Computed values

[DFT-LDA] Ti2CoGa3 in P63/mmc, (10-10) surface, 13.0 Å film (remark: doubtful: it includes the strain energy of another functional's geometry): surface energy = 1.8 J/m²
[DFT (PBEsol)] cubic CrIrAl2 in #225, (110) surface plane, thickness t = 8.5 Å: surface energy = 2.0 J/m²
[DFT (PBEsol)] monoclinic InAl5As6 in #5, (100) surface plane, thickness t = 12.2 Å: surface energy = 0.8 J/m²
[PET-OMat-S (machine-learned potential)] tetragonal Ag2Cu5 in #139, (101) surface plane, thickness t = 8.2 Å: surface energy = 1.3 J/m²